Calculated properties

GaBi (I4/m), at 2 GPa; DFT (r2SCAN) (remark: doubtful); D(E) averaged from about 0.2 eV below to about 0.2 eV above E_F: 0.451 states/eV per atom
USnS (P4/nmm); MACE-MPA-0 (machine-learned potential) (remark: without LO-TO splitting); highest-frequency Γ mode without LO–TO splitting: 223 cm-1
C7H8P4Te (P21); r²SCAN+D4; average electron effective mass: 3.99 m0
Ir₂CoAl₃ (P4/mmm); MACE-MPA-0 (machine-learned potential); formation enthalpy: -0.84 eV/atom